When B1 C1 La6 Mg4 in C2/m is calculated with SevenNet-0 (machine-learned potential), the maximum zone-centre phonon frequency ω_max of the modelled cell is 336.1 cm-1 and the ΔH_mix relative to Mg₂La₃C (Cmmm) and Mg₂La₃B (Cmmm) is -4.976 meV atom⁻¹.
We ran r2SCAN+SOC on Ge1 La1 Zn3 in Fmm2 and found that its density of electronic states g(E) within roughly 0.4 eV on either side of the Fermi level is 0.258 states/eV per atom.
When the (101) surface of HfTa4Nb5 in P4/mmm (6.4 Å film) is calculated with HSE06, the E_vac − EF is 3.81 eV.
When the (001) surface of Ag3Te2 in P-421m (20.5 Å film) is calculated with HSE12, the density of electronic states g(E) within roughly 0.2 eV on either side of the Fermi level is 0.510 states/eV per atom.
We ran HSE06+D3 on an atomically thin sheet of Si1 Te1 in C2 (3-layer-thick film) and found that its calculated band gap Eg is 0.95 eV. Experimentally, bulk Si1 Te1 (amorphous) has an optical gap of 1.24 eV (mobility edge to mobility edge transition, pump-probe reflectivity).
When a neutral aluminum antisite on the silicon site (Al_Si) in Mg₃Al₂Si₃O₁₂ garnet (supercell size: 80 atoms) is calculated with PBEsol, the calculated maximum gap around the Fermi energy is 5.019 eV and the calculated energy separation between the highest filled and lowest empty states is 0.000 eV. Measurements on undoped Mg3Al2Si3O12 (pyrope, Ia-3d) find a band gap of 8.7 eV (300 K, normal-incidence specular reflectance).
We ran MACE-MPA-0 (machine-learned potential) on gallium incorporated on the gold sublattice (Ga_Au) in As2 Au1 Ge1 in I-42d (1 in every 8 substituted) and found that its substitution energy is -0.80 eV.
When zinc incorporated on the mercury sublattice (Zn_Hg) (site 1 of 3) in Br2 Hg5 O4 in Ibam (1 in every 20 substituted) is calculated with r2SCAN, the substitution energy is -2.08 eV.
We ran AM05 on bismuth incorporated on the niobium sublattice (Bi_Nb) (site 1 of 3) in C1 N5 Nb6 in P-6m2 (1 in every 24 substituted) and found that its density of electronic states g(E) within roughly 0.4 eV on either side of the Fermi level is 0.304 states/eV per atom.
When indium incorporated on the gallium sublattice (In_Ga) (site 1 of 4) in Al1 As1 Ga2 Sb2 in Pm (1 in every 8 substituted) is calculated with PBEsol, the substitution energy is 0.39 eV.
When a neutral gallium antisite on the silver site (Ga_Ag) (next to 10 Ag and 2 Ga) in Ag8 Ga1 in I4/mmm (27-atom supercell, Ga-rich conditions) is calculated with r2SCAN, the formation energy E_f is 0.05 eV.
We ran r2SCAN on Fe1 V3 in Pm-3n and found that its lattice constant a is 4.615 angstrom.
We ran r2SCAN on the neutral copper interstitial (Cuᵢ) in As7 Ga6 In1 in R3 (supercell size: 28 atoms) and found that its calculated maximum gap around the Fermi energy is 0.616 eV and its calculated energy separation between the highest filled and lowest empty states is 0.000 eV.
When Mg1 S3 Se3 Zn5 in Cm is calculated with PBEsol, the calculated maximum gap around the Fermi energy is 1.721 eV and the calculated energy separation between the highest filled and lowest empty states is 1.721 eV.
When the (11-20) face of Br1 F6 K1 in R-3m (film 7.7 angstroms in thickness) is calculated with HSE06, the conduction band minimum below the vacuum level is 3.64 eV.
We ran HSE06 on the neutral lithium interstitial (Liᵢ) in ordered Hg₀.₃₇₅Zn₀.₆₂₅S₀.₁₂₅Se₀.₈₇₅ in Pm (32-atom cell, chemical potentials of the pure elements) (remark: doubtful: it includes the strain energy of another functional's geometry) and found that its formation energy E_f is 0.04 eV.
When the (11-20) face of ordered In₀.₂Ga₀.₈P₀.₂Sb₀.₈ in R3m (film 8.6 angstroms in thickness) is calculated with r2SCAN+SOC (remark: doubtful: it includes the strain energy of another functional's geometry), the surface energy per unit area is 0.45 J/m².
When the (10-10) face of Fe1 Mn1 in P-3m1 (film 4.2 angstroms in thickness) is calculated with PBEsol (remark: doubtful), the density of electronic states g(E) within roughly 0.2 eV on either side of the Fermi level is 1.248 states/eV per atom, the spin polarization near the Fermi level is -9.37 % and the largest on-site spin moment is 2.015 Bohr magnetons.
We ran r2SCAN on Ir1 Pt1 Sc1 Zn1 in F-43m and found that its lattice constant a is 6.265 angstrom, its ρ_calc is 13.44 g cm⁻³, its average nearest-neighbor distance is 2.713 angstrom and its Ir–neighbour distance averaged over the 8 closest atoms is 2.713 angstrom.
When Nb4Mn4Ru4AlGa3 in P-43m is calculated with PBEsol+DMFT, the maximum PM-phase persistent d-shell moment is 1.184 Bohr magnetons, the maximum instantaneous local moment of a d shell is 2.223 Bohr magnetons and the m*/m_band is 1.914.
We ran r2SCAN+D3(BJ) on Ta2W3S10 in Cm and found that its E_form is -1.11 eV per atom.
We ran PBEsol+SOC on the (1 1 0) face of Ba1 Pt2 Y1 in P4/mmm (film 5.0 angstroms in thickness) and found that its E_vac − EF is 2.58 eV.
When the neutral helium interstitial (Heᵢ) in Na1 O1 in P6₃/mmc (32-atom supercell, O-rich conditions) is calculated with SevenNet-l3i5 (machine-learned potential), the formation energy E_f is 0.98 eV.
We ran r2SCAN on a neutral hafnium antisite on the yttrium site (Hf_Y) (site 1 of 2) in Ca1 Hf1 P4 Y2 in P2/m (32-atom cell, chemical potentials of the pure elements) and found that its formation energy E_f is 1.37 eV.